Simulation summary

Crystal; System; Theory; Remark; Result
AlN (0001) face with adsorbed fluorine (F/top-layer Al atomic ratio = 0.75); "surface Al atom (bonded to 3 N, and to C of the adsorbate; 1.8 Å below the adsorbate-free surface's top heavy atom; one of 2 alike) beside intact adsorbed SiMe3Cl, coverage 1.00 per nm²"; r2SCAN ΔSCF on r2SCAN+rVV10 geometries; "its lab check passed, but had no case like this; the slab has an unscreened polarization field; the slab's own field lowers the top's lines by roughly 0.55 eV against the substrate's; at best metastable, as a reacted form is lower; a bond of the surface opens"; "Al 2p3/2 CLS relative to the substrate component 0.69 eV; Al 2p3/2 XPS shift due to initial-state effects, measured from the substrate's own peak 0.58 eV"
clean Si0.5Ge0.5(100)-p(2×2) with buckled dimers; Al atom (bonded to 2 C and Cl, and to Ge of the surface) of intact adsorbed AlMe2Cl, coverage 0.82 per nm²; r2SCAN ΔSCF on r2SCAN+rVV10 geometries; "not checked against measurements; one random arrangement of the alloy; at best metastable, as a reacted form is lower"; "shift in Al 2p3/2 binding energy from that of Al bonded to 2 C and Cl in gas-phase dimethylaluminum chloride (DMAC) -2.50 eV; initial-state part of the Al 2p3/2 binding-energy shift relative to Al bonded to 2 C and Cl in gas-phase AlMe2Cl -0.11 eV; Al 2p3/2 CLS final-state contribution (ref. Al bonded to 2 C and Cl, gaseous AlMe2Cl) -2.39 eV"
clean a-Al2O3 slab; "surface Al atom (bonded to 3 O, and to C of the adsorbate; 0.1 Å below the adsorbate-free surface's top heavy atom) beside intact adsorbed AlMe3, coverage 0.90 per nm²"; HSE06 ΔSCF on r2SCAN+rVV10 geometries; "its lab check passed, but had no case like this; one small patch, and a learned potential made the glass; at best metastable, as a reacted form is lower"; Al 2p3/2 CLS relative to the substrate component -0.49 eV
surface-hydroxylated anatase TiO2(001) (4.7 OH_t/nm²); "Al atom (in C2H6Al; bonded to 2 C, and to 2 O of the surface) of the adsorbed product of the step O-H* + AlMe3 → O-AlMe2* + CH4, coverage 0.78 per nm²"; HSE06 ΔSCF on r2SCAN+rVV10 geometries; "not checked against measurements; the real surface's full reconstruction is left out; the product may have lower forms"; Al 2p3/2 BE shift from Al bound to 3 C in gas-phase TMA -1.20 eV
hydroxylated monoclinic ZrO2(-111) surface (4.5 bridging OH/nm²); Al atom (bonded to 2 C and Cl, and to 2 O of the surface) of intact adsorbed AlMe2Cl, coverage 0.75 per nm²; PBEsol ΔSCF on r2SCAN+rVV10 geometries; "not checked against measurements; partly dissociated, with a bond stretched by over 18%; a bond of the surface opens"; shift in Al 2p3/2 binding energy from that of Al bonded to 2 C and Cl in gas-phase dimethylaluminum chloride (DMAC) -2.76 eV
surface-hydroxylated m-HfO2(-111) (2.3 OH_t and 2.3 OH_br per nm²); Al atom (bonded to 3 N, and to O of the surface) of intact adsorbed Al(NMe2)3, coverage 0.76 per nm²; PBEsol ΔSCF on r2SCAN+rVV10 geometries; not checked against measurements; core-level Al 2p3/2 binding-energy shift (relative to Al bonded to 3 N in gaseous Al(NMe2)3) -0.42 eV
zinc-blende ZnS(110) with one H2S per outermost Zn, two thirds intact and one third as SH + H; "Al atom (in C2H6Al; bonded to 2 C, and to 2 S of the surface) of the adsorbed product of the step S-H* + AlMe3 → S-AlMe2* + CH4, coverage 0.82 per nm²"; r2SCAN ΔSCF on r2SCAN+rVV10 geometries; "not checked against measurements; the surface is metastable, as it has a lower form; the product may have lower forms"; "Al 2p3/2 BE shift from Al bound to 3 C in gas-phase TMA -1.43 eV; initial-state term of the Al 2p3/2 BE shift, ref. Al bonded to 3 C in gaseous AlMe3 0.32 eV; final-state relaxation contribution to the Al 2p3/2 XPS shift relative to Al bonded to 3 C in the gas-phase AlMe3 molecule -1.75 eV"
bare Ge(100) p(2×2) surface with tilted dimers; "Al atom (in AlCl2; bonded to 2 Cl, and to 2 Ge of the surface) of the adsorbed product of the step AlCl3 → AlCl2* + Cl*, coverage 0.78 per nm²"; PBEsol ΔSCF on r2SCAN+rVV10 geometries; "not checked against measurements; the product may have lower forms"; Al 2p3/2 CLS relative to Al coordinated to 3 Cl in an isolated AlCl3 molecule -4.22 eV
clean (010) surface of β-Ga2O3; "Al atom (in C4H10AlO; bonded to C and O, and to 3 O of the surface) of reacted AlMe2(OiPr) (split into C4H10AlO (on Ga and O) and CH3 (on Ga)), coverage 0.73 per nm²"; r2SCAN ΔSCF on r2SCAN+rVV10 geometries; "not checked against measurements; the surface is metastable, as it has a lower form; other products may be lower"; "ΔEb(Al 2p3/2) relative to the Al site with bonds to O and 2 C in an isolated Me2Al(OiPr) molecule -0.36 eV; initial-state part of the Al 2p3/2 shift (relative to Al bonded to O and 2 C in gaseous AlMe2(OiPr)) 0.84 eV; final-state part of the Al 2p3/2 core-level shift relative to Al bonded to O and 2 C in gas-phase AlMe2(OiPr) -1.20 eV"